r²SCAN + Landauer transport run on RuAl (CsCl structure) Σ3 (111)[11̄0] STGB containing S substituted for Ru, 1.62 solute atoms per nm² (remark: this method missed its lab check on pure metals' clean boundaries; may not be converged) finished: specific resistance added to the clean boundary's = 0.31 fΩ m², specific resistance = 1.81 fΩ m², mean electron reflection probability = 71.6 %, Landauer conductance per area = 0.3951 ×10¹⁵ S/m²
PBEsol + Landauer transport run on O at the (10-13)[1-210] symmetric tilt grain boundary in hcp Ru, interstitial, 2.25 solute atoms per nm² (remark: the same calculation in r2SCAN missed its lab check on pure metals' clean boundaries; may not be converged) finished: specific resistance added to the clean boundary's = 0.096 fΩ m², specific resistance = 0.417 fΩ m², mean electron reflection probability = 42.1 %, Landauer conductance per area = 1.011 ×10¹⁵ S/m²
PBEsol + Landauer transport run on Ru at the Σ3 (112)[1-10] symmetric tilt grain boundary in fcc Cu, substituting for Cu, 6.39 solute atoms per nm² (remark: the same calculation in r2SCAN missed its lab check on pure metals' clean boundaries; may not be converged) finished: specific resistance added to the clean boundary's = 0.375 fΩ m², specific resistance = 0.479 fΩ m², mean electron reflection probability = 35.1 %, Landauer conductance per area = 0.7329 ×10¹⁵ S/m²
PBEsol + Landauer transport run on interstitial O atom at the 48.9° asymmetric Σ51 grain boundary (1 4̄ 0)/(1̄0 2̄ 7) of bcc Mo, site ranked 3 of 121 from the most stable by a learned potential, 0.81 solute atoms per nm² (remark: the same calculation in r2SCAN missed its lab check on pure metals' clean boundaries; the solute changed the boundary's structure) finished: specific resistance added to the clean boundary's = 0.064 fΩ m², specific resistance = 1.05 fΩ m², mean electron reflection probability (incident from the (1 -4 0) grain) = 57.8 %, mean electron reflection probability (incident from the (-10 -2 7) grain) = 55.6 %, Landauer conductance per area = 0.5424 ×10¹⁵ S/m²